Calculated properties

Zn6SeS5 (P-62m) was studied in HSE06, where its calculated Eg equals 1.29 eV.

Within PBEsol, Sc₄Nb₃Se (scandium niobium selenide) (Cmmm) (remark: without LO-TO splitting) is found to have a top zone-centre optical mode of 300 cm-1.